Zr2Mo2CN3 in #65, on the lattice of Zr2Nb2CN3 by PBEsol+DMFT => largest screened d-shell local moment in the paramagnetic phase 0.248 μ_B, largest unscreened (instantaneous) d-shell local moment 1.733 μ_B, quasi-particle mass in units of the bare band mass 1.211
AcScTeO6 in #149, +2% uniaxial strain along [0001] by PBEsol+D3(BJ) => E_strain 1.905 meV atom⁻¹, uniaxial stress (+ tensile, − compressive) 2.157 GPa
Nb3B4 in Immm, +4.5% shear strain between [010] and [001] by HSE06 => computed energy gap 0.0 eV [experimental value: unstrained Nb3B4 (Immm): band gap 0 eV (metallic, no gap)]
Cs2RbWF6 in #225 by PET-MAD-S 1.6 (machine-learned potential) => lowest optical-branch frequency at the BZ center (negative for an imaginary mode) -73.43 cm⁻¹
rhombohedral LaCuO3, -1.2% uniaxial strain along [11-20] by MACE-MPA-0 (machine-learned potential) => lowest optical-branch frequency at the BZ center (negative for an imaginary mode) 23.46 cm⁻¹
VIr2Zn in #123 by HSE06 (remark: without LO-TO splitting) => highest-frequency Γ mode without LO–TO splitting 304 cm⁻¹
Sc2PtAg in #123 by LDA (remark: doubtful: it includes the strain energy of another functional's geometry) => formation energy per atom -0.8 eV per atom
Hf3NbC2N2 in P-6m2 by r2SCAN+rVV10 => D(E) averaged from about 0.2 eV below to about 0.2 eV above E_F 0.225 states/eV per atom
CoPtF6 in #148, +0.8% biaxial strain in the (10-10) plane by SevenNet-l3i5 (machine-learned potential) => lowest optical-branch frequency at the BZ center (negative for an imaginary mode) 94.40 cm⁻¹
Ta8Al2SiGe in P422 by HSE06 => cell volume per atom 17 Å³ per atom
TeAsCl in #186 by DD-r2SCANH => computed smallest direct gap 1.835 eV
Na2InAsIBr5 in #1 by mBEEF (remark: doubtful: it includes the strain energy of another functional's geometry) => formation energy per atom -1.0 eV per atom